Computed values

DFT-PBEsol run on face-centered cubic Ni, Zr at a substitutional site (Zr_Ni), substituted fraction x = 1/27 finished: density of states within about 0.4 eV of the Fermi energy = 1.480 states/eV per atom, spin polarisation near the Fermi level = -54.11 %, net spin magnetic moment per cell = 12.65 μ_B, largest single-site spin moment (m_max) = 0.604 μ_B
DFT-PBEsol run on TbFe4Al8 [I4/mmm], neutral H in an interstitial position (H_i), 26-atom supercell finished: density of states within about 0.4 eV of the Fermi energy = 0.983 states/eV per atom, spin polarisation near the Fermi level = -59.78 %, net spin magnetic moment per cell = 22.04 μ_B, largest single-site spin moment (m_max) = 5.926 μ_B
DFT-r2SCAN run on TiVZn6 [P-6m2], neutral Zn vacancy (site 2 of 2), 24-atom cell finished: density of states within about 0.4 eV of the Fermi energy = 0.585 states/eV per atom, spin polarisation near the Fermi level = 17.33 %, net spin magnetic moment per cell = 5.762 μ_B, largest single-site spin moment (m_max) = 2.256 μ_B
DFT-PBEsol run on Ba2SmCu3O6 [P4/mmm], Cl substituting for O (5-fold site), 1 in 24 finished: density of states within about 0.4 eV of the Fermi energy = 0.703 states/eV per atom, spin polarisation near the Fermi level = 60.28 %, largest single-site spin moment (m_max) = 4.992 μ_B
DFT-PBEsol run on TaNi2Al5 [I4/mmm], Ta-site Zr (Zr_Ta), substituted fraction x = 1/5 finished: density of states within about 0.4 eV of the Fermi energy = 0.299 states/eV per atom
GAM run on Ta2VMn2Co [Cmcm] finished: density of states within about 0.4 eV of the Fermi energy = 1.397 states/eV per atom, alloy formation enthalpy from the P63/mmc parent compounds Ta2VMn3 and Ta2VCo3 = 76.27 meV atom⁻¹
TM run on Ca2AuCu [P4/mmm], Cu-site Ag (Ag_Cu), substituted fraction x = 1/8 finished: density of states within about 0.4 eV of the Fermi energy = 0.644 states/eV per atom
r2SCAN+SOC run on Sr2PtNSb [P4/mmm], Sr-site Y (Y_Sr), substituted fraction x = 1/12 finished: density of states within about 0.4 eV of the Fermi energy = 0.304 states/eV per atom
r2SCAN+SOC run on CaAu7 [Fm-3m], neutral Au-site vacancy (V_Au) (next to 12 Au), 32-atom supercell finished: density of states within about 0.4 eV of the Fermi energy = 0.336 states/eV per atom
DFT (LDA) run on RhCoCu2Al6 [P3m1], neutral Co on the Al site (Co_Al) (next to 6 Al, 4 Cu and 1 Rh), 30-atom supercell finished: density of states within about 0.4 eV of the Fermi energy = 0.477 states/eV per atom, spin polarisation near the Fermi level = -12.94 %, net spin magnetic moment per cell = 1.497 μ_B, largest single-site spin moment (m_max) = 1.248 μ_B
DFT-PBEsol run on Sr3Ta4O12 [Im-3], neutral O interstitial (O_i), 38-atom supercell finished: density of states within about 0.4 eV of the Fermi energy = 0.119 states/eV per atom
HSEsol run on MnFe3Ni [R3m] finished: density of states within about 0.4 eV of the Fermi energy = 0.445 states/eV per atom, spin polarisation near the Fermi level = -28.57 %, largest single-site spin moment (m_max) = 3.436 μ_B